compound & system & theory & remark & overall reaction energy per removed atom [eV] \\
\hline
ZnF2(110) & reaction Zn* + 2 F* + 2 HBr(g) → Zn vacancy + ZnBr2(g) + 2 HF(g) at a top Zn atom (originally bonded to 5 F), 1.65 nm² cell & rev-vdW-DF2//r²SCAN+rVV10 & r2SCAN+rVV10 missed its lab check on which materials etch & 1.56 \\